Calculated properties

crystal  symmetry  system  functional  remark  result
(001)Si/SiO2 structure  -  Si atom (bonded to 1 F at 1.61 Å and 3 Si at 2.34 to 2.42 Å; bonded to the added F; 0.7 Å into the Si from the interface) at a Si dangling bond (backed by three Si, a model of the Pb1 centre) with added F (charge 0; at the interface) in a stack  PBEsol ΔSCF on HSE06 geometries  atoms' shifts narrowly missed their lab check; one small model of the interface; the frozen core made Si's shifts 12% too large in test molecules  core-level Si 2p binding-energy shift (relative to the same atom without the defect) 0.93 eV; initial-state part of the Si 2p shift (relative to the same atom without the defect) 0.82 eV; final-state (screening) part of the Si 2p shift (relative to the same atom without the defect) 0.11 eV
a-InGaZnO (In:Ga:Zn = 2:1:3)  -  O atom (bonded to 2 In and 1 Zn; 3.19 Å from the defect) at interstitial H (charge -1; as H on metal; nearest metals Ga at 1.6 Å, In at 1.9 Å, Zn at 2.7 Å, Zn at 3.0 Å and Ga at 3.2 Å)  HSE06 on r²SCAN geometries  such values missed their lab check; a learned potential made the glass; usually not the lowest form at this charge  quadrupole coupling C_Q of ¹⁷O 6.00 MHz
antimony interstitial in amorphous La2O3  -  charge +3, mean over cells  HSE06 on r²SCAN geometries  not checked against measurements; a learned potential made the glass; a saddle is unconfirmed; a lower path may be missing; the glass settles at the lowest site, which raises the barrier  barrier to migrate 10 Å from its lowest site 7.17 eV
HfZrO4  Pc  Ge on Hf's site, net spin 1 μB at charge -1 and 0 μB at charge -2  DD-r²SCAN  one charge is never the lowest (negative U); the host also self-traps holes; such values missed their lab check  emission width at 0 K (hole capture at charge -2) 0.59 eV
a-InGaZnO (In:Ga:Zn = 1:3:6)  -  O atom (bonded to 1 In, 1 Ga and 1 Zn; 2.71 Å from the defect) at an O vacancy holding two H (charge +2; as one H on metal and a hydroxyl; the missing O was bonded to 3 In and 1 Zn; nearest metals In at 2.2 Å, In at 2.4 Å, Zn at 2.5 Å, In at 3.1 Å and In at 3.2 Å)  LAK on r²SCAN geometries  such values missed their lab check; a learned potential made the glass  quadrupole coupling C_Q of ¹⁷O 3.10 MHz
baddeleyite-type hafnia  -  strontium dopant on a hafnium site (Sr(Hf)), charge -1, spin 1/2, about C1 symmetry, nucleus: O with 1 O at 2.09 Å and 4 Hf at 2.18 to 2.43 Å, 2.09 Å from the atom with the most spin  HSE06  this charge is never the stable one  isotropic ¹⁷O hyperfine coupling a -81.1 MHz; axial ¹⁷O hyperfine coupling b (A∥ = a + 2b) -66.5 MHz; quadrupole coupling eQVzz/h of ¹⁷O -6.27 MHz; field-gradient asymmetry η 0.06; net spin on the atom (in its Voronoi cell) 0.406 electrons; net s spin on the atom (in its PAW sphere) 0.012 electrons
gaseous CoOF  -  name: fluorooxocobalt  binary-encounter-Bethe (BEB) theory on Hartree-Fock orbitals with an ωB97M-V threshold  not checked against measurements; its ionization threshold is unsure  total electron-impact ionization cross section at 12 eV 0.00661 Å²
the gas-phase oxidative addition Mo(CH2CHCHCH2)2 + SiH4 → MoH(CH2CHCHCH2)2(SiH3)  -  -  r²SCAN-D4//ωB97X-D3(BJ)  the same calculation in ωB97M-V missed its lab check on activation energies; a lower saddle may exist; part of the path wasn't followed, so the barrier may be higher  transition-state enthalpy at 298 K (relative to the separated reactants, triplet path) -10.9 kJ/mol
polar Pca2₁ HfO2 with cation-site fractions of 3.12% Si and 3.12% Ce  -  stress-free, one quasi-random Hf30SiCeO64 cell  r²SCAN+rVV10  -  density 10.227 g/cm³; effective polar phonon frequency 301 cm-1
clean 2×1-reconstructed Si(001) surface  -  band of the antisymmetric deformation of GeH3 bonded to Si (2 modes per cell) at the reacting site after the step GeH4(g) → GeH3* + H* (at the two atoms of one dimer (bare Si and bare Sn)), 2.4 nm² cell  PBEsol  the product may have lower forms  harmonic wavenumber (intensity-weighted mean) 838 cm-1
w-aluminum nitride  -  nickel dopant on an aluminum site (Ni(Al)), charge -2, spin 1/2, about Cs symmetry, nucleus: Ni with 4 N at 2.06 to 2.18 Å, part of the defect and with the most spin  PBEsol on HSE06 geometries  not checked against measurements  quadrupole coupling eQVzz/h of ⁶¹Ni 75.4 MHz
a Ga vacancy near the interface of pseudomorphic Al0.25Ga0.75N on GaN(0001)  -  1.0 Å into the Al0.25Ga0.75N from interface 2, the N face, (000-1), of GaN against Al0.25Ga0.75N, at a site bonded to 4 N  HISS  one site in one model; a metastable level in HSE06; the defect moves or rebonds away from this site; a broken-symmetry spin state; the same calculation in HSE06 missed its lab check  transition level above valence band of GaN (+2/+1) 0.30 eV
AlF2 on the Al/Ru-terminated (110) surface of RuAl  -  -  rev-vdW-DF2  -  shortest bond from adsorbate Al to surface Ru 2.54 Å; shortest bond from adsorbate Al to surface Al 2.71 Å; shortest bond from adsorbate F to surface Al 1.99 Å; longest Al-F bond length within the adsorbate 1.81 Å
β-Si3N4(0001) functionalized with NH2 at 6.0/nm² and NH at 6.0/nm²  -  band of the scissor of NH2 bonded to Hf and Si (3 modes per cell) at the reacting site after the step N-HfCl3* + N2H4 → N-HfCl2(NHNH2)* + HCl (earlier: HfCl4 binds at N-H and loses Cl as HCl), 1.5 nm² cell  PBEsol  not checked against measurements; the product may have lower forms; rough, from few k-points  infrared intensity (per cell, summed over both in-plane directions) 4.6 km/mol
adsorbed SiH2Cl2 on fluorinated bixbyite-phase In2O3(111) with an F density of 10.1 nm⁻²  -  coverage 0.56 per nm², reacted: split into SiH2FCl (with F from the surface, unbound) and Cl (on In), 1 Si-Cl bond opened  r²SCAN+rVV10  not checked against measurements; one of several forms of this termination; other products may be lower  reactive adsorption energy from the gas (negative if exothermic) -1.48 eV
bare Pd(111)  -  surface Pd atom (bonded to 9 Pd, and to C and W of the adsorbate; level with the adsorbate-free surface's top heavy atom) beside reacted W(CO)6 (split into C5O5W (on Pd) and CO (on Pd)), coverage 0.95 per nm²  r²SCAN+rVV10  other products may be lower  shortest bond length Pd-Pd 2.66 Å; longest bond length Pd-Pd 3.06 Å; bond length Pd-C (to the adsorbate) 2.19 Å; bond length Pd-W (to the adsorbate) 2.61 Å
4H-silicon carbide  P63mc, no. 186  silver dopant on a silicon site (Ag(Si)), 4H polytype, charge -1, spin 1, on the hexagonal site of Si, about C3v symmetry, nucleus: C with 3 Si at 1.80 to 1.81 Å and 1 Ag at 2.13 Å, 3.53 Å from the atom with the most spin  PBEsol on HSE06 geometries  -  isotropic ¹³C hyperfine coupling a -2.29 MHz; axial ¹³C hyperfine coupling b (A∥ = a + 2b) -0.66 MHz; net spin on the atom (in its Voronoi cell) 0.030 electrons
zircon-type hafnium silicate  -  titanium-vacancy pair (Ti(Hf)–V(O)), charge -1, spin 1/2, about Cs symmetry, nucleus: O with 1 Si at 1.68 Å and 2 Hf at 2.13 to 2.21 Å, 4.47 Å from the atom with the most spin  PBEsol on HSE06 geometries  -  isotropic ¹⁷O hyperfine coupling a 3.13 MHz; axial ¹⁷O hyperfine coupling b (A∥ = a + 2b) 0.51 MHz; quadrupole coupling eQVzz/h of ¹⁷O -2.38 MHz; net spin on the atom (in its Voronoi cell) -0.004 electrons
CH3CH(CH3)OH* dissociation to CH3CH(CH3)O* + H* on N(CH3)2/Mo(110) with 4.5 N(CH3)2 species/nm²  -  1.12 nm² cell  RPBE//rev-vdW-DF2  the layer rearranges into a higher form than its reference, and a lower one may exist; the reactant is unbound in this method, so this means little  activation barrier from the adsorbed reactant 1.64 eV
unsupported (-111) nanosheet comprising 6 cationic layers of m-ZrO2 (P21/c)  -  bare, doped with 1 Y for Zr and 1 interstitial H per 44 Å² cell, dopants in the outermost cation layer  LDA on r²SCAN+rVV10 geometries  not checked against measurements  solution energy (taking up bixbyite Y2O3 and H2O and giving off monoclinic ZrO2) -1.691 eV per Y; change on doping in the vacuum-level step (face near the dopants minus far face) -0.83 eV
reaction [Ce(C6H5O7)(H2O)5]⁺(aq) ⇌ [Ce(C6H5O7)(OH)(H2O)4](aq) + H⁺(aq)  -  ligand, in any protonation state: citrate  LC-ωPBE-D3(BJ)/SMD//B3LYP-D4 with no outer waters and a literature proton hydration energy  the same calculation in ωB97M-V/SMD missed its lab check; the method's mean absolute error on like measurements is 4.1 log units  pKa at 25 °C 3.9
hexagonal gallium nitride  -  fluorine-indium pair (F(N)–In(Ga)), charge +1, spin 1/2, about Cs symmetry, nucleus: F with 3 Ga at 2.06 to 2.10 Å, part of the defect, 2.56 Å from the atom with the most spin  PBEsol on HSE06 geometries  this charge is never the stable one  net spin on the atom (in its Voronoi cell) 0.131 electrons
fluorinated MgO(111) with 13.1 bridging F per nm² and 6.6 adsorbed HF per nm²  -  0.92 nm² cell  r²SCAN+rVV10  a rebuilt layer, which a real surface needn't reach  highest occupied level of the slab's upper half (relative to vacuum) -7.59 eV; lowest unoccupied level of the slab's upper half (relative to vacuum) -1.99 eV
HF-assisted oxidation by H2O2 in water of the Si-Ge bond in a SiH(GeH3)2-GeH3 cluster representing SiGe  -  3 further explicit waters, etchant at 1 mol/L, its parts already together, multistep oxidation  PBE0-D3(BJ)/SMD//B3LYP-D4  this method missed its lab check; the change with temperature is unreliable; ωB97M-V's barriers for Ge and SiGe are far above those from measured etch rates  log10 of the Eyring rate per bond in s⁻¹ (80 °C, 1 mol/L of preassociated etchant) -6.7